DFT results

4H-SiC in P63mc, #186, copper substitutional on silicon, 4H polytype, charge 0, spin 3/2, on the hexagonal site of Si, about C3v symmetry, nucleus: C with 3 Si at 1.86 Å and 1 Cu at 2.02 Å, 2.02 Å from the atom with the most spin / r²SCAN on HSE06 geometries (remark: in a test radical the isotropic part was over 25% off the all-electron value) / isotropic ¹³C hyperfine coupling constant: 26.3 MHz / dipolar part of the ¹³C hyperfine interaction, (A∥ − A_iso)/2: 10.7 MHz
gaseous AsI3, from the crystal with space group R-3, 2 formula units per primitive cell / rev-vdW-DF2 (remark: the crystal's bond lengths may be wrong, to judge by measurements) / net dipole moment: 0.75 D / harmonic frequency of the softest vibrational mode: 60 1/cm / average As–I bond length: 2.589 angstrom
hydroxylated monoclinic HfO2(-111) surface (2.3 terminal OH/nm², 2.3 bridging OH/nm²), C atom (bonded to N and 3 C; one of 2 alike) of intact adsorbed SiH2(NHtBu)2, adsorption density 0.76 nm⁻² / HSE06 ΔSCF on r²SCAN+rVV10 geometries (remark: not checked against measurements) / core-level C 1s binding-energy shift (relative to C bonded to N and 3 C in gaseous SiH2(NHtBu)2): -0.68 eV
InGaZnO4 with an amorphous structure, O atom (bonded to 2 Ga and 1 Zn; 2.88 Å from the defect) at an O vacancy (charge 0; the missing O was bonded to 2 Ga and 1 Zn; nearest metals Ga at 2.3 Å, Zn at 2.7 Å, Ga at 3.1 Å, Ga at 3.2 Å and Zn at 3.5 Å) / HSE06 on r²SCAN geometries (remark: such values missed their lab check; a learned potential made the glass; includes a lasting rearrangement of the glass) / ¹⁷O C_Q: 5.59 MHz
gas-phase reaction CH2NH → CH2N + H / a collision-limit estimate on ωB97M-V//PBE0-D3(BJ) with Lindemann falloff (remark: not checked against measurements) / lg(k_upper / s⁻¹) at 300 °C, 100 Pa of N2: -20.4
ZrN in Fm-3m, #225, vacancy-mediated migration of nickel, on the N sublattice, in a pair with one N vacancy / PBEsol on r²SCAN geometries (remark: not checked against measurements; activation energies built on it missed their lab check) / E_m (3D): 3.05 eV / E_saddle,max (solute hops) − E_min (solute–vacancy pair): 2.55 eV
RuH(PF3)3* dissociation to Ru(PF3)3* + H* at the (0001) surface of ruthenium / harmonic transition-state theory on RPBE//rev-vdW-DF2 / log10 of the forward rate constant in s⁻¹ at 200 °C: 10.6 / log10 of the forward rate constant in s⁻¹ at 300 °C: 11.0 / log10 of the forward rate constant in s⁻¹ at 400 °C: 11.2 / log10 of the reverse rate constant in s⁻¹ at 300 °C, per site at unit coverages: 9.9
perovskite BaZrO3, (111) film at -2% biaxial strain, space group P-1, pseudocubic axes a ≤ b ≤ c / LDA (remark: the same calculation in r2SCAN+rVV10 missed its lab check; r2SCAN+rVV10 missed a lab check of how strain shifts anatase's soft mode) / frequency of the a-polarised soft phonon: 120 1/cm / b-axis soft-mode frequency: 120 1/cm / wavenumber of the soft transverse optical phonon polarised along c: 131 1/cm / Δε_soft/ε_ion along a: 0.31 / soft-mode fraction of the ionic dielectric constant along b: 0.14 / soft-mode fraction of the ionic dielectric constant along c: 0.30
solid Nb(NtBu)(NMe2)3, molecular solid, space group R-3, 2 f.u. per primitive cell, ordered approximation to the disordered crystal / rev-vdW-DF2 (remark: this method missed its lab check on differences between like compounds; this functional's sublimation energies depend on the pseudopotentials) / magnitude of the static lattice energy (vibrations neglected): 101.1 kJ mol⁻¹ / enthalpy change on sublimation at 298 K: 96.8 kJ mol⁻¹ / energy required to separate the crystal into isolated molecules frozen at their crystal geometry: 102.3 kJ mol⁻¹ / single-molecule energy change on optimisation in vacuo from the solid-state geometry: -1.2 kJ mol⁻¹
OH-covered Cu2O(100) (5.6 bridging OH per nm²), a model for native Cu oxide, (ethylcyclopentadienyl)(pyrrolyl)ruthenium adsorbed, slab cell with a surface area of 1.43 nm² / HSE06-D3(BJ)//r²SCAN+rVV10 (remark: not checked against measurements) / molecular E_ads, negative for exothermic adsorption: -1.28 eV
isolated neutral Kr–Ru atom pair, most stable electronic state found, plus sign indicates excess positive charge on the Ru side / scalar-relativistic r²SCAN / μ(R = 1.4 Å): 0.39 D / μ(R = 1.5 Å): 0.31 D / μ(R = 1.6 Å): 0.61 D / μ(R = 1.8 Å): 0.24 D / μ(R = 2 Å): -0.10 D / μ(R = 2.2 Å): -0.37 D
gas-phase dissociation AlH(OiPr) → Al(OiPr) + H / ωB97M-V//ωB97X-D3(BJ) (remark: not checked against measurements) / bond dissociation energy (BDE) at 0 K: 1.28 eV
bare monoclinic-phase ZrO2 (-111) substrate, O atom (in HO2; bonded to H and O, and to Zr of the surface) of reacted H2O2 (split into HO2 (on Zr) and H (on O)), adsorption density 0.75 nm⁻² / r²SCAN+rVV10 (remark: other products may be lower) / r(O-H): 0.98 angstrom / oxygen–oxygen bond length: 1.48 angstrom / bond length between adsorbate O and surface Zr: 2.38 angstrom / vertical position with respect to the top non-H surface atom prior to adsorption: 1.0 angstrom
α-Al2O3 in R-3c, S on O's site / DD-RSH-CAM (remark: a further charge may be stable) / most positive stable charge: 4 e / lowest stable net charge: 0.00 e
clean W(100), one impact of a neutral 25 eV He atom, incident along the normal, on a line that passes 0.70 Å from W at the top and 1.64 Å from W 1.5 Å below the top, slab at 0 K / r²SCAN molecular dynamics (remark: not checked against measurements; one trajectory, not a mean) / reflected He kinetic energy: 23.93 eV / final-to-initial energy ratio of scattered He: 95.7 % / polar exit angle θ_f of scattered He, measured from the normal: 47 degrees / angular deflection of the scattered helium from its initial direction: 133 degrees
clean Mo(110), surface Mo atom (bonded to 10 Mo, and to N of the adsorbate; 0.1 Å above the adsorbate-free surface's top heavy atom) beside intact adsorbed SiMe3(NMe2), adsorption density 0.89 nm⁻² / r²SCAN+rVV10 (remark: at best metastable, as a reacted form is lower) / shortest Mo-Mo bond distance: 2.72 angstrom / maximum Mo–Mo bond length: 3.18 angstrom / length of the Mo-N bond to the adsorbed species: 2.43 angstrom